First-principles data

r²SCAN predicts that Al<sub>2</sub>O<sub>3</sub> (R-3c) (corundum prototype, shear system (01-12)[0-111], all other strains free to relax) has a length of the most stretched Al–O bond at 0% shear strain of 1.967 angstrom, a length of the most stretched Al–O bond at 1.4% shear strain of 1.971 angstrom, a length of the most stretched Al–O bond at 3.5% shear strain of 1.979 angstrom, a length of the most stretched Al–O bond at 7% shear strain of 1.998 angstrom, a length of the most stretched Al–O bond at 10.5% shear strain of 2.025 angstrom and a length of the most stretched Al–O bond at 14% shear strain of 2.067 angstrom.